Computed values

formula & symmetry & system & method & nickel–oxygen distance for the 2 closest oxygen neighbors [angstrom] & force constant k of the Ni–O stretch (2 nearest O atoms) [eV/Å²] & distance from Ni to each of its 3rd to 6th closest O neighbors [angstrom] & spring constant for stretching between nickel and the 3rd to 6th closest oxygen atoms [eV/Å²] & nickel–tin distance for the 2 closest tin neighbors [angstrom] & force constant k of the Ni–Sn stretch (2 nearest Sn atoms) [eV/Å²] \\
\hline
rutile SnO2 & P42/mnm & interstitial Ni, charge +2, 2 unpaired electrons & r2SCAN meta-GGA & 1.91 & 11.6 & 2.14 & 1.8 & 2.64 & 5.8 \\